{"formula": "low-density amorphous structure of InGaZnO₄ at 5.53 grams per cubic centimetre", "case": "In atom (bonded to 5 O and 1 H; to 5 O without the defect; 1.94 Å from the defect) at interstitial H (charge -1; as H on metal; nearest metals Zn at 1.8 Å, In at 1.9 Å, Zn at 2.5 Å, Ga at 2.8 Å and In at 3.1 Å)", "xc": "r²SCAN", "remark": "such values missed their lab check, which had only other elements; a learned potential made the glass; usually not the lowest form at this charge", "¹¹⁵In nuclear quadrupole coupling constant (C_Q) [MHz]": -185, "electric-field-gradient (EFG) asymmetry η": 0.30}